amorphous InGaZnO4, O atom (bonded to 1 Ga and 2 Zn; 2.74 Å from the defect) at an O vacancy holding one H (charge -1; as H on metal; the missing O was bonded to 1 In, 1 Ga and 1 Zn; nearest metals Ga at 1.8 Å, Zn at 2.1 Å, In at 2.6 Å, Zn at 2.7 Å and Zn at 3.3 Å) by r2SCAN (remark: not checked against measurements; a learned potential made the glass; it may ionize in a larger cell; metals trap two of the electrons, and in HSE06 such forms are almost never as stable as charge +1; includes a lasting rearrangement of the glass; without the cell's charged background, about 0.2 eV higher per unit of positive charge; with the core hole its sign may differ) => initial-state O 1s binding-energy shift (relative to its element's mean in the defect-free film) 0.06 eV, initial-state O 1s binding-energy shift (relative to the same atom without the defect) 0.05 eV